First-principles data

crystal & symmetry & system & theory & mean distance to the nearest neighbour [Å] & distance between the film's outermost nuclei [Å] & shortest distance between two atoms [Å] \\
\hline
orthorhombic W$_2$MoVO$_8$(010) surface & Cmm2, #35 & thickness t = 6.8 Å & r2SCAN & 1.894 & 7.031 & 1.783 \\